Ni$_3$Pt$_2$ (I4/mmm, #139) | r2SCAN+rVV10 | magnetic moment 0.61 μB per atom
Rh$_2$Si (Pnma, #62), Al dopant on a Si site, 1 out of 8 | DFT-PBEsol | substitution energy 0.34 eV
ordered In$_{0.25}$Al$_{0.375}$Ga$_{0.375}$P$_{0.75}$Sb$_{0.25}$ (Cm, #8) | PET-OMAD-S (machine-learned potential) | formation energy -0.27 eV per atom
ZrTaSi (I4/mmm), (001) surface, 7.3 Å film | HSE03 (remark: doubtful: it includes the strain energy of another functional's geometry) | surface energy 1.84 J/m²
rock-salt YS (Fm-3m) | DFT-r2SCAN | formation energy -2.31 eV per atom
IrTiGe (P$\bar{6}$m2, #187), (11$\bar{2}$0) slab, 8.5 Å thin film | r2SCAN+SOC (remark: doubtful: it includes the strain energy of another functional's geometry) | surface energy 2.10 J/m²
ZnPt$_5$Co$_4$ (P4/mmm, #123), (110) slab, 7.6 Å thin film | DFT-PBEsol | density of states within about 0.2 eV of the Fermi level 1.271 states/eV per atom | spin polarisation near the Fermi level -61.59 % | largest spin moment on one atom 2.044 μB
HfMgAs$_2$, slab cut parallel to the (11$\bar{2}$0) plane, ca. 8 Å thick, in the ordered crystal's own setting, outermost As sites occupied by P | TASK | ionization energy 4.18 eV
VNbSc$_2$O$_8$ (Amm2, #38) | PBEsol+DMFT | largest lasting moment of a d shell in the paramagnet 0.000 μB | largest instantaneous moment of a d shell 1.472 μB
LaYAgAl (P4mm), (110) surface, 10.1 Å film | rev-vdW-DF2 (remark: doubtful: it includes the strain energy of another functional's geometry) | surface energy 1.11 J/m²
ε-Al$_8$Fe$_5$, Pd dopant on an Al site (12-fold site), 1 out of 16 | PBEsol+DMFT | largest lasting moment of a d shell in the paramagnet 1.538 μB | largest instantaneous moment of a d shell 2.157 μB
ordered Sr$_{0.5}$Ca$_{1.5}$AuP (Cm, #8) | PET-OMat-S (machine-learned potential) | bulk modulus 34 GPa
Ag$_3$Au (Cmcm, #63), (010) slab, 9.9 Å thin film | DFT-r2SCAN | surface energy 0.90 J/m²
Ir$_6$Hf$_5$Mg (C2/m, #12), Fe dopant on an Ir site (next to 6 Hf, 4 Ir and 2 Mg), 1 out of 12 | DFT-HSE06 | substitution energy 2.44 eV
Al$_2$ZnPt$_3$Zr$_3$ (Amm2, #38) | DFT-PBEsol | density of states within about 0.2 eV of the Fermi level 0.510 states/eV per atom | shear modulus (Hill average) 49.88 GPa | Young's modulus (Hill average) 136.0 GPa | Poisson's ratio (Hill average) 0.363 | longitudinal speed of sound in a polycrystal 4.713 km/s | transverse speed of sound in a polycrystal 2.187 km/s
ordered CdSe$_{0.5}$Te$_{0.5}$ (Cm, #8), Bi dopant on a Se site (site 4 of 4), 1 out of 8 | DFT-HSE06 | computed widest gap near the Fermi level 0.443 eV | computed gap between filled and empty levels 0.443 eV | net spin moment of the cell 1 μB | largest spin moment on one atom 0.311 μB